Calculations on La27Al12.9Ba4.4O38.4N17.3 glass with r²SCAN+rVV10 (remark: a learned potential made the glass; this method failed its lab check; its conductivities tend to be low) yield a 600 K thermal conductivity by the Allen-Feldman (AF) method of 0.756 W/mK.
With r²SCAN+rVV10, we obtain for germanium-antimony-tellurium-selenium glass (28 at.% Ge, 19 at.% Sb, 26 at.% Te and 27 at.% Se) (remark: a learned potential made the glass; this method failed its lab check; its conductivities tend to be low) a 600 K thermal conductivity by the Allen-Feldman (AF) method of 0.164 W/mK.
With r²SCAN+rVV10, we obtain for SiC:H glass (44 at.% Si, 21 at.% C and 35 at.% H, 1.864 g/cc) (remark: a learned potential made the glass; the alloy has partly unmixed; this method failed its lab check; its conductivities tend to be low) a 600 K thermal conductivity by the Allen-Feldman (AF) method of 0.554 W/mK.
With r²SCAN+rVV10, we obtain for amorphous La57Hf43 oxide (remark: a learned potential made the glass; this method failed its lab check; its conductivities tend to be low) a 600 K thermal conductivity by the Allen-Feldman (AF) method of 0.847 W/mK.
Calculations on Si37.2O39.6N23.2 glass with r²SCAN+rVV10 (remark: a learned potential made the glass; this method failed its lab check; its conductivities tend to be low) yield a 600 K thermal conductivity by the Allen-Feldman (AF) method of 1.32 W/mK.
Calculations on amorphous Al55La23Mg22 oxynitride with 7% N with r²SCAN+rVV10 (remark: a learned potential made the glass; this method failed its lab check; its conductivities tend to be low) yield a 100 K thermal conductivity by the Allen-Feldman (AF) method of 0.432 W/mK, a 150 K thermal conductivity by the Allen-Feldman (AF) method of 0.646 W/mK, a 200 K thermal conductivity by the Allen-Feldman (AF) method of 0.802 W/mK, a 250 K thermal conductivity by the Allen-Feldman (AF) method of 0.913 W/mK, a 400 K thermal conductivity by the Allen-Feldman (AF) method of 1.09 W/mK and a 500 K thermal conductivity by the Allen-Feldman (AF) method of 1.15 W/mK.
With r²SCAN+rVV10, we obtain for Al23.7Hf9.2Sc5.3O61.8 glass (remark: a learned potential made the glass; this method failed its lab check; its conductivities tend to be low) a 100 K thermal conductivity by the Allen-Feldman (AF) method of 0.424 W/mK, a 150 K thermal conductivity by the Allen-Feldman (AF) method of 0.654 W/mK, a 200 K thermal conductivity by the Allen-Feldman (AF) method of 0.834 W/mK, a 250 K thermal conductivity by the Allen-Feldman (AF) method of 0.968 W/mK, a 400 K thermal conductivity by the Allen-Feldman (AF) method of 1.19 W/mK and a 500 K thermal conductivity by the Allen-Feldman (AF) method of 1.27 W/mK.
With r²SCAN+rVV10, we obtain for Al25.2P5.2Si4.1B2.6O62.9 glass (remark: a learned potential made the glass; this method failed its lab check; its conductivities tend to be low) a 100 K thermal conductivity by the Allen-Feldman (AF) method of 0.466 W/mK, a 150 K thermal conductivity by the Allen-Feldman (AF) method of 0.693 W/mK, a 200 K thermal conductivity by the Allen-Feldman (AF) method of 0.861 W/mK, a 250 K thermal conductivity by the Allen-Feldman (AF) method of 0.983 W/mK, a 400 K thermal conductivity by the Allen-Feldman (AF) method of 1.19 W/mK and a 500 K thermal conductivity by the Allen-Feldman (AF) method of 1.26 W/mK.
Calculations on Al30.2Si12.9O28.4N28.4 glass with r²SCAN+rVV10 (remark: a learned potential made the glass; this method failed its lab check; its conductivities tend to be low) yield a 600 K thermal conductivity by the Allen-Feldman (AF) method of 1.75 W/mK.
With r²SCAN+rVV10, we obtain for amorphous Sb35Ge15Se50 (remark: a learned potential made the glass; this method failed its lab check; its conductivities tend to be low) a 600 K thermal conductivity by the Allen-Feldman (AF) method of 0.163 W/mK.
With r²SCAN+rVV10, we obtain for amorphous As34Ge29S37 (remark: a learned potential made the glass; this method failed its lab check; its conductivities tend to be low) a 100 K thermal conductivity by the Allen-Feldman (AF) method of 0.164 W/mK, a 150 K thermal conductivity by the Allen-Feldman (AF) method of 0.180 W/mK, a 200 K thermal conductivity by the Allen-Feldman (AF) method of 0.187 W/mK, a 250 K thermal conductivity by the Allen-Feldman (AF) method of 0.191 W/mK, a 400 K thermal conductivity by the Allen-Feldman (AF) method of 0.196 W/mK and a 500 K thermal conductivity by the Allen-Feldman (AF) method of 0.198 W/mK.
Calculations on Zr22.4Si5.1Al3.4Ti3.1O66.1 glass with r²SCAN+rVV10 (remark: a learned potential made the glass; this method failed its lab check; its conductivities tend to be low) yield a 100 K thermal conductivity by the Allen-Feldman (AF) method of 0.463 W/mK, a 150 K thermal conductivity by the Allen-Feldman (AF) method of 0.656 W/mK, a 200 K thermal conductivity by the Allen-Feldman (AF) method of 0.796 W/mK, a 250 K thermal conductivity by the Allen-Feldman (AF) method of 0.894 W/mK, a 400 K thermal conductivity by the Allen-Feldman (AF) method of 1.05 W/mK and a 500 K thermal conductivity by the Allen-Feldman (AF) method of 1.10 W/mK.
With r²SCAN+rVV10, we obtain for gallium-germanium-selenium glass (20 at.% Ga, 44 at.% Ge and 36 at.% Se) (remark: a learned potential made the glass; this method failed its lab check; its conductivities tend to be low) a 600 K thermal conductivity by the Allen-Feldman (AF) method of 0.276 W/mK.
With r²SCAN+rVV10, we obtain for C:H glass (78 at.% C and 22 at.% H, 2.063 g/cc) (remark: a learned potential made the glass; this method failed its lab check; its conductivities tend to be low) a 600 K thermal conductivity by the Allen-Feldman (AF) method of 2.02 W/mK.
With r²SCAN+rVV10, we obtain for Ta12.6Al12Ti8.6O66.8 glass (remark: a learned potential made the glass; this method failed its lab check; its conductivities tend to be low) a 100 K thermal conductivity by the Allen-Feldman (AF) method of 0.386 W/mK, a 150 K thermal conductivity by the Allen-Feldman (AF) method of 0.558 W/mK, a 200 K thermal conductivity by the Allen-Feldman (AF) method of 0.687 W/mK, a 250 K thermal conductivity by the Allen-Feldman (AF) method of 0.783 W/mK, a 400 K thermal conductivity by the Allen-Feldman (AF) method of 0.949 W/mK and a 500 K thermal conductivity by the Allen-Feldman (AF) method of 1.00 W/mK.
Calculations on germanium-antimony-selenium glass (31 at.% Ge, 22 at.% Sb and 47 at.% Se) with r²SCAN+rVV10 (remark: a learned potential made the glass; this method failed its lab check; its conductivities tend to be low) yield a 100 K thermal conductivity by the Allen-Feldman (AF) method of 0.157 W/mK, a 150 K thermal conductivity by the Allen-Feldman (AF) method of 0.167 W/mK, a 200 K thermal conductivity by the Allen-Feldman (AF) method of 0.170 W/mK, a 250 K thermal conductivity by the Allen-Feldman (AF) method of 0.172 W/mK, a 400 K thermal conductivity by the Allen-Feldman (AF) method of 0.174 W/mK and a 500 K thermal conductivity by the Allen-Feldman (AF) method of 0.175 W/mK.
Calculations on amorphous In57Zn22Sn13Ga8 oxide with r²SCAN+rVV10 (remark: a learned potential made the glass; this method failed its lab check; its conductivities tend to be low) yield a 600 K thermal conductivity by the Allen-Feldman (AF) method of 0.880 W/mK.
With r²SCAN+rVV10, we obtain for Zn18.8In13.1Ga11.8O56.2 glass (remark: a learned potential made the glass; this method failed its lab check; its conductivities tend to be low) a 600 K thermal conductivity by the Allen-Feldman (AF) method of 0.889 W/mK.
With r²SCAN+rVV10, we obtain for amorphous Ta58Si25Hf17 oxide (remark: a learned potential made the glass; this method failed its lab check; its conductivities tend to be low) a 600 K thermal conductivity by the Allen-Feldman (AF) method of 0.711 W/mK.
Calculations on Zn14.1Mg13.7In13.2Ga4.6O54.4 glass with r²SCAN+rVV10 (remark: a learned potential made the glass; this method failed its lab check; its conductivities tend to be low) yield a 100 K thermal conductivity by the Allen-Feldman (AF) method of 0.449 W/mK, a 150 K thermal conductivity by the Allen-Feldman (AF) method of 0.604 W/mK, a 200 K thermal conductivity by the Allen-Feldman (AF) method of 0.713 W/mK, a 250 K thermal conductivity by the Allen-Feldman (AF) method of 0.787 W/mK, a 400 K thermal conductivity by the Allen-Feldman (AF) method of 0.899 W/mK and a 500 K thermal conductivity by the Allen-Feldman (AF) method of 0.931 W/mK.
Calculations on Al34.8Li8.7O56.5 glass with r²SCAN+rVV10 (remark: a learned potential made the glass; this method failed its lab check; its conductivities tend to be low) yield a 100 K thermal conductivity by the Allen-Feldman (AF) method of 0.565 W/mK, a 150 K thermal conductivity by the Allen-Feldman (AF) method of 0.894 W/mK, a 200 K thermal conductivity by the Allen-Feldman (AF) method of 1.15 W/mK, a 250 K thermal conductivity by the Allen-Feldman (AF) method of 1.33 W/mK, a 400 K thermal conductivity by the Allen-Feldman (AF) method of 1.64 W/mK and a 500 K thermal conductivity by the Allen-Feldman (AF) method of 1.74 W/mK.
With r²SCAN+rVV10, we obtain for Bi27.2Pb10.4Zn5.6O56.8 glass (remark: a learned potential made the glass; the cells have voids; this method failed its lab check; its conductivities tend to be low) a 100 K thermal conductivity by the Allen-Feldman (AF) method of 0.227 W/mK, a 150 K thermal conductivity by the Allen-Feldman (AF) method of 0.289 W/mK, a 200 K thermal conductivity by the Allen-Feldman (AF) method of 0.335 W/mK, a 250 K thermal conductivity by the Allen-Feldman (AF) method of 0.366 W/mK, a 400 K thermal conductivity by the Allen-Feldman (AF) method of 0.414 W/mK and a 500 K thermal conductivity by the Allen-Feldman (AF) method of 0.427 W/mK.
Calculations on amorphous Si92Mg8 oxynitride with 17% N with r²SCAN+rVV10 (remark: a learned potential made the glass; this method failed its lab check; its conductivities tend to be low) yield a 600 K thermal conductivity by the Allen-Feldman (AF) method of 1.20 W/mK.
Calculations on Sn23.5Zn9.7In4.1O62.8 glass with r²SCAN+rVV10 (remark: a learned potential made the glass; this method failed its lab check; its conductivities tend to be low) yield a 100 K thermal conductivity by the Allen-Feldman (AF) method of 0.453 W/mK, a 150 K thermal conductivity by the Allen-Feldman (AF) method of 0.598 W/mK, a 200 K thermal conductivity by the Allen-Feldman (AF) method of 0.697 W/mK, a 250 K thermal conductivity by the Allen-Feldman (AF) method of 0.766 W/mK, a 400 K thermal conductivity by the Allen-Feldman (AF) method of 0.874 W/mK and a 500 K thermal conductivity by the Allen-Feldman (AF) method of 0.907 W/mK.